{"compound": "Li3Ga", "space_group": "#225", "system": "on the lattice of Li3Ag", "method": "PBE+SOC", "DOS near EF (about ±0.2 eV) [states/eV per atom]": 0.379, "mean magnitude of the group velocity on the Fermi surface [10⁵ m/s]": 8.324}
{"compound": "Cu2NI", "space_group": "I-4m2", "system": "at 8 GPa", "method": "DFT-LDA", "DOS near EF (about ±0.2 eV) [states/eV per atom]": 0.630, "mean magnitude of the group velocity on the Fermi surface [10⁵ m/s]": 3.682}
{"compound": "Co2PtNi", "space_group": "#47", "method": "LAK", "DOS near EF (about ±0.2 eV) [states/eV per atom]": 0.664, "mean magnitude of the group velocity on the Fermi surface [10⁵ m/s]": 3.842, "spin polarization near the Fermi level [%]": -63.26, "largest single-site spin moment (m_max) [μ_B]": 2.080}
{"compound": "L12 AuAg3", "system": "on the lattice of MgAg3", "method": "PBE+SOC", "DOS near EF (about ±0.2 eV) [states/eV per atom]": 0.278}
{"compound": "cubic BaFeO3", "space_group": "Pm-3m", "system": "+1% biaxial strain in the (001) plane", "method": "GGA-PBEsol", "DOS near EF (about ±0.2 eV) [states/eV per atom]": 0.216, "spin polarization near the Fermi level [%]": -14.09, "largest single-site spin moment (m_max) [μ_B]": 2.742, "energy relative to the unstrained structure [meV per atom]": 2.062, "average in-plane stress (tensile positive) [GPa]": 2.658}
{"compound": "MgCrPBr", "space_group": "#25", "system": "+4.5% shear strain between [010] and [001]", "method": "DFT-LDA", "DOS near EF (about ±0.2 eV) [states/eV per atom]": 0.374, "mean magnitude of the group velocity on the Fermi surface [10⁵ m/s]": 3.018, "spin polarization near the Fermi level [%]": 99.73, "largest single-site spin moment (m_max) [μ_B]": 3.593, "energy relative to the unstrained structure [meV per atom]": 2.055, "shear stress [GPa]": 0.630}
{"compound": "Ir7Pt", "space_group": "#65", "system": "-2.4% biaxial strain in the (010) plane", "method": "r²SCAN", "DOS near EF (about ±0.2 eV) [states/eV per atom]": 0.904, "energy relative to the unstrained structure [meV per atom]": 34.63, "average in-plane stress (tensile positive) [GPa]": -16.97}
{"compound": "AgNiAsCl", "space_group": "#160", "system": "on the lattice of AgNiPCl", "method": "GGA-PBEsol", "DOS near EF (about ±0.2 eV) [states/eV per atom]": 0.607, "mean magnitude of the group velocity on the Fermi surface [10⁵ m/s]": 3.008}
{"compound": "VMo4", "space_group": "#69", "system": "-4.5% uniaxial strain along [100]", "method": "DFT-LDA", "DOS near EF (about ±0.2 eV) [states/eV per atom]": 0.608}
{"compound": "MnFe", "space_group": "#123", "system": "+2.4% uniaxial strain along [001]", "method": "WC", "remark": "doubtful", "DOS near EF (about ±0.2 eV) [states/eV per atom]": 1.463, "mean magnitude of the group velocity on the Fermi surface [10⁵ m/s]": 3.285}
{"compound": "Fe3Pt2Ni3", "space_group": "#47", "system": "+1% biaxial strain in the (010) plane, other dimensions held", "method": "GGA-PBEsol", "DOS near EF (about ±0.2 eV) [states/eV per atom]": 0.711, "spin polarization near the Fermi level [%]": -45.44, "largest single-site spin moment (m_max) [μ_B]": 2.881, "energy relative to the unstrained structure [meV per atom]": 3.437, "average in-plane stress (tensile positive) [GPa]": 4.608}
{"compound": "BaAl4", "space_group": "#139", "experiment": "melting point 1097 °C", "method": "r²SCAN", "DOS near EF (about ±0.2 eV) [states/eV per atom]": 0.255, "m.p. [K]": 1334}
{"compound": "MoNbS4", "space_group": "P-6m2", "method": "GGA-PBE", "DOS near EF (about ±0.2 eV) [states/eV per atom]": 0.429}
{"compound": "PbHfNP", "system": "2D slab", "method": "r²SCAN", "DOS near EF (about ±0.2 eV) [states/eV per atom]": 0.270}
{"compound": "IrPd2Au3", "space_group": "#12", "system": "-1.6% biaxial strain in the (100) plane", "method": "BLYP", "DOS near EF (about ±0.2 eV) [states/eV per atom]": 0.950, "average in-plane stress (tensile positive) [GPa]": -2.694}
{"compound": "AlBNSb", "space_group": "#8", "method": "r²SCAN", "DOS near EF (about ±0.2 eV) [states/eV per atom]": 0.216}
{"compound": "ordered Ba0.5Sr0.5Si2", "space_group": "#10", "method": "WC", "DOS near EF (about ±0.2 eV) [states/eV per atom]": 0.256}
{"compound": "Pt3Zn3Al2", "space_group": "R3m", "method": "PW91", "DOS near EF (about ±0.2 eV) [states/eV per atom]": 0.289}
{"compound": "BaNaP6", "space_group": "Cm", "system": "+3.38% shear strain between [001] and [010]", "method": "r²SCAN", "DOS near EF (about ±0.2 eV) [states/eV per atom]": 0.184, "energy relative to the unstrained structure [meV per atom]": 0.912, "shear stress [GPa]": 0.343}
{"compound": "SnMoTe4", "space_group": "#156", "system": "at 4 GPa", "method": "rev-vdW-DF2", "DOS near EF (about ±0.2 eV) [states/eV per atom]": 0.636}
{"compound": "LaRu2Ge2", "space_group": "#139", "system": "+2% biaxial strain in the (110) plane", "method": "GGA-PBE", "DOS near EF (about ±0.2 eV) [states/eV per atom]": 0.483, "energy relative to the unstrained structure [meV per atom]": 10.29, "average in-plane stress (tensile positive) [GPa]": 4.061}
{"compound": "Y4SbO4Cl", "space_group": "#10", "method": "GGA-PBE", "DOS near EF (about ±0.2 eV) [states/eV per atom]": 0.051}
{"compound": "MoReS4", "system": "2D slab", "method": "WC", "DOS near EF (about ±0.2 eV) [states/eV per atom]": 0.555}
{"compound": "In2Fe2CSe", "space_group": "#99", "system": "-0.8% biaxial strain in the (001) plane", "method": "DFT-LDA", "DOS near EF (about ±0.2 eV) [states/eV per atom]": 0.520}